DFT results

We ran HSE06 on Y2MoO2 (I4/mmm) (remark: not the ground state) and found that its elastic Debye temperature is 346.9 K.

We ran SevenNet-0 (machine-learned potential) on La3NOSe2 (C2/m) and found that its elastic Debye temperature is 222.6 K.

When NiGaAs (F-43m) is calculated with PBEsol, the elastic Debye temperature is 289.8 K.

When BaPtGa (P-6m2) is calculated with BLYP, the elastic Debye temperature is 136.7 K.

We ran PBEsol on LaGe (Pnma) and found that its elastic Debye temperature is 274.9 K.

When Zn5STe4 (I-4) is calculated with HSE06, the elastic Debye temperature is 243.7 K.

When GaAl3N3P (Cm) is calculated with PET-MAD-S 1.6 (machine-learned potential), the elastic Debye temperature is 693.8 K.

When TiAuIn2 (P4/mmm) is calculated with HSE06, the elastic Debye temperature is 256.1 K.

When MgScHf (P3m1) is calculated with HSE06, the elastic Debye temperature is 315.2 K.

We ran PBEsol on MoIrGe (F-43m) and found that its elastic Debye temperature is 299.0 K.

When Al3SeS (P2/m) is calculated with PBEsol, the elastic Debye temperature is 372.2 K.

We ran PBEsol on KLuPo2 (P6_3/mmc) and found that its elastic Debye temperature is 149.6 K.